Simulation summary

BEEF-vdW predicts that a (100)-oriented surface of orthorhombic Pd3Te2 [Cmcm, #63] (t_film = 5.8 Å) (remark: doubtful: it includes the strain energy of another functional's geometry) has a surface energy of 0.57 J/m².
PBEsol predicts that the (11-20) surface of Rb4KH5 [R-3m] (4.1 Å film) has a surface energy of 0.24 J/m².
HSE06 predicts that the (100) surface of NiCu [Pnma] (7.0 Å film) (remark: doubtful: it includes the strain energy of another functional's geometry) has a surface energy of 1.29 J/m².
PBEsol gives the (100) surface of VRhAs [Pnma] (6.0 Å film) a surface energy of 1.65 J/m².
MACE-MPA-0 (machine-learned potential) predicts that the (100) surface of Ga2AlN2As [Imm2] (6.8 Å film) has a surface energy of 0.80 J/m².
PBEsol gives the (010) surface of WInO4 [Cmmm] (7.0 Å film) a surface energy of 0.65 J/m².
HSE06 gives a (110)-oriented surface of tetragonal NbMo8 [I4/mmm, #139] (t_film = 13.3 Å) (remark: doubtful: it includes the strain energy of another functional's geometry) a surface energy of 3.27 J/m².
r2SCAN predicts that a (010)-oriented surface of monoclinic CsLiCd3O4 [Cm, #8] (t_film = 3.7 Å) has a surface energy of 0.51 J/m².
PET-OMAD-S (machine-learned potential) gives a (110)-oriented surface of cubic PtZnIn [F-43m, #216] (t_film = 10.9 Å) a surface energy of 0.95 J/m².
PET-OMat-S (machine-learned potential) predicts that the (110) surface of NbAu2Zn3 [P4/mmm] (8.1 Å film) has a surface energy of 1.12 J/m².
HSE06 predicts that a (11-20)-oriented surface of trigonal RbGaPH [P3m1, #156] (t_film = 7.9 Å) has a surface energy of 0.39 J/m².
r2SCAN gives a (100)-oriented surface of tetragonal CaNiGe [P4/nmm, #129] (t_film = 8.3 Å) a surface energy of 0.95 J/m².
PBEsol gives a (010)-oriented surface of orthorhombic ScZr5Rh6 [Cmmm, #65] (t_film = 20.7 Å) a surface energy of 1.64 J/m².
PBEsol gives a (010)-oriented surface of triclinic HfZr3Nb [P-1, #2] (t_film = 14.0 Å) a surface energy of 1.72 J/m².
r²SCAN+SOC predicts that a (11-20)-oriented surface of hexagonal Ta4SnC2P [P-6m2, #187] (t_film = 8.1 Å) (remark: doubtful: it includes the strain energy of another functional's geometry) has a surface energy of 2.36 J/m².
SevenNet-l3i5 (machine-learned potential) predicts that the (110) surface of TaO [Pm-3m] (12.8 Å film) has a surface energy of 2.52 J/m².